Compound & Space group & System & Functional & Computed bandgap energy [eV] & observed \\
\hline
omeiite (OsAs2) & Pnnm & - & r²SCAN & 0.80 & optical gap 0.9 eV (300 K, direct) \\
Sn2CS & P6_3/mmc & - & PBE & 0.00 & - \\
ordered Hf0.5Zr0.5SiO4 & Amm2 & - & LDA & 2.79 & - \\
Zn3InGaO6 & R3m & - & SCAN & 0.80 & Zn3InGaO6 (amorphous): optical gap 2.95 eV (298 K, nominal target composition, film Zn content differs, Tauc plot) \\
ZnGaS2Cl & P2/m & - & HSE06 & 1.83 & - \\
Ni2SiGe & P4/mmm & - & r²SCAN & 0.00 & - \\
ordered ZnS0.5Te0.5 & P-4m2 & biaxially strained by -1% in the (001) plane & HSE06@PBE & 1.70 & unstrained ZnS0.5Te0.5 (alloy): band gap 2.36 eV \\
tetragonal strontium stannate & I4/mcm & - & PBEsol+U & 1.82 & SrSnO3 (Pnma): optical gap 3.88 eV (298 K, direct allowed, undoped sample, UV-visible absorption) \\